Simulation summary

Ra2HgO2I2 (C2/m) by hybrid DFT (HSE06) -> calculated smallest direct band-gap energy Eg,dir 4.36 eV, calculated band gap including spin-orbit coupling 3.93 eV, calculated direct band gap with SOC 4.01 eV
Sr₂CaSe₃ (No. 164) by hybrid DFT (HSE06) -> calculated smallest direct band-gap energy Eg,dir 3.77 eV, calculated band gap including spin-orbit coupling 2.86 eV, calculated direct band gap with SOC 3.64 eV
BaCaTc2O8 (P-3m1) by hybrid DFT (HSE06) -> calculated smallest direct band-gap energy Eg,dir 1.77 eV
YGaF₆ (No. 12) by hybrid DFT (HSE06) -> calculated smallest direct band-gap energy Eg,dir 8.60 eV, calculated band gap including spin-orbit coupling 8.52 eV
argentous fluoride (AgF) (No. 187) by hybrid DFT (HSE06) -> calculated smallest direct band-gap energy Eg,dir 2.59 eV, calculated band gap including spin-orbit coupling 1.34 eV, calculated direct band gap with SOC 2.44 eV [experiment: AgF (Fm-3m): smallest direct gap 4.63 eV (single crystal, direct transition at zone centre); AgF (phase not stated): band gap 2.8 eV (single crystal, indirect)]
Ba₂ThPoO₆ (No. 148) by hybrid DFT (HSE06) -> calculated smallest direct band-gap energy Eg,dir 4.03 eV, calculated band gap including spin-orbit coupling 2.94 eV, calculated direct band gap with SOC 2.94 eV
zinc monosulfide (ZnS) (No. 156) by GW (G0W0@r2SCAN) -> calculated smallest direct band-gap energy Eg,dir 3.68 eV, Z factor at the valence band edge 0.78, spectral weight of the quasiparticle peak at the CBM 0.82, calculated band gap including spin-orbit coupling 3.66 eV, calculated direct band gap with SOC 3.66 eV [experiment: ZnS (sphalerite, F-43m): band gap 3.6 eV (at Γ); ZnS (zincblende, F-43m): band gap 3.54 eV (300 K, direct)]
Cs₂RbTiF₆ (No. 2) by hybrid DFT (HSE06) -> calculated smallest direct band-gap energy Eg,dir 3.30 eV
C₂₀H₁₆N₄O₁₆Pr₂ (No. 2) by r2SCAN+rVV10 (remark: 4f levels left out) -> calculated smallest direct band-gap energy Eg,dir 3.56 eV
TlNBr (No. 14) by r2SCAN+rVV10 -> calculated smallest direct band-gap energy Eg,dir 3.24 eV, calculated band gap including spin-orbit coupling 2.99 eV
AmI₃O₉ (No. 14) by hybrid DFT (HSE06) -> calculated smallest direct band-gap energy Eg,dir 3.36 eV
NaNpMoO₆ (No. 163) by hybrid DFT (HSE06) -> calculated smallest direct band-gap energy Eg,dir 1.94 eV